First-principles data

the gas-phase dissociative electron attachment e⁻ + HfCp(OMe) → Hf(OMe) + Cp⁻ was studied in ωB97M-V//ωB97X-D3(BJ) (remark: not checked against measurements; spin-contaminated), where its thermochemical threshold energy at 0 K equals 2.53 eV.

the appearance of F⁺ from gaseous CaF<sub>2</sub> under electron impact (co-products: CaF + 2 e⁻) was studied in PBE0-D3(BJ)//ωB97X-D3(BJ) (remark: not checked against measurements), where its thermochemical threshold energy at 0 K equals 23.25 eV.

the gas-phase dissociative electron attachment e⁻ + tBuCOOH → CH3C(CH2)(CH3)C(O)OH⁻ (rearranged) + H (parent molecule: pivalic acid) was studied in B2GP-PLYP-D3(BJ)//ωB97X-D3(BJ) (remark: not checked against measurements), where its thermochemical threshold energy at 0 K equals 1.24 eV.

Within ωB97M-V//ωB97X-D3(BJ), the gas-phase dissociative electron attachment e⁻ + SiHMe(OEt) → SiHMe⁻ + OEt (remark: not checked against measurements; a structure keeps a stray imaginary mode) is found to have a thermochemical threshold energy at 0 K of 2.98 eV.

Within CCSD(T)//ωB97X-D3(BJ), the gas-phase ion-pair formation e⁻ + AlMe2Cl → AlMe2⁺ + Cl⁻ + e⁻ (remark: not checked against measurements) is found to have a thermochemical threshold energy at 0 K of 7.92 eV.

the O-loss channel forming Ir(O)H<sub>2</sub>⁻ in DEA to gaseous IrO<sub>2</sub>H<sub>2</sub> was studied in B2GP-PLYP-D3(BJ)//ωB97X-D3(BJ) (remark: not checked against measurements), where its thermochemical threshold energy at 0 K equals 2.81 eV.

the gas-phase dissociative electron attachment e⁻ + SnMe3(Me-amd) → SnMe2(Me-amd)⁻ (rearranged) + CH3 (Me-amd: N,N'-dimethylacetamidinato) was studied in ωB97M-V//ωB97X-D3(BJ) (remark: not checked against measurements), where its thermochemical threshold energy at 0 K equals 1.04 eV.

the gas-phase ion-pair formation e⁻ + HfCp2Br → HfCp2⁺ + Br⁻ + e⁻ was studied in B2GP-PLYP-D3(BJ)//ωB97X-D3(BJ) (remark: not checked against measurements), where its thermochemical threshold energy at 0 K equals 6.97 eV.

Within CCSD(T)//ωB97X-D3(BJ), the gas-phase dissociative electron attachment e⁻ + InMeF2 → InF2 + CH3⁻ (remark: not checked against measurements) is found to have a thermochemical threshold energy at 0 K of 2.70 eV.

the gas-phase ion-pair formation e⁻ + GeF4(NH3) → GeF4⁻ + NH3⁺ + e⁻ was studied in ωB97M-V//ωB97X-D3(BJ) (remark: not checked against measurements), where its thermochemical threshold energy at 0 K equals 9.34 eV.

Within CCSD(T)//ωB97X-D3(BJ), the gas-phase electron-impact dissociative ionization e + CHBrI<sub>2</sub> → CHBrI⁺ + I + 2e is found to have a thermochemical threshold energy at 0 K of 9.78 eV.

Within PBE0-D3(BJ)//ωB97X-D3(BJ), electron-impact ion-pair formation from gas-phase MnO(OH)<sub>2</sub> yielding MnO(OH)⁺ and OH⁻ (remark: not checked against measurements) is found to have a thermochemical threshold energy at 0 K of 10.96 eV.

the gas-phase dissociative ionization e⁻ + Rh(MeCp)(C2H4) → Rh(C2H4)⁺ + MeCp + 2 e⁻ was studied in PBE0-D3(BJ)//ωB97X-D3(BJ) (remark: not checked against measurements), where its thermochemical threshold energy at 0 K equals 10.24 eV.

Within PBE0-D3(BJ)//ωB97X-D3(BJ), the gas-phase dissociative electron attachment e⁻ + SiMe(OEt)3 → SiMe(OEt)2⁻ + OEt (remark: not checked against measurements; a structure keeps a stray imaginary mode) is found to have a thermochemical threshold energy at 0 K of 3.88 eV.

Within CCSD(T)//ωB97X-D3(BJ), the loss of F⁻ from PdF<sub>2</sub> on gas-phase electron attachment to leave neutral PdF (remark: not checked against measurements; a ground state's spin is unsure) is found to have a thermochemical threshold energy at 0 K of -0.29 eV.

Within ωB97M-V//ωB97X-D3(BJ), the gas-phase dissociative ionization e⁻ + InCl3(NMe3) → InCl2(NMe3) + Cl⁺ + 2 e⁻ (remark: not checked against measurements) is found to have a thermochemical threshold energy at 0 K of 17.10 eV.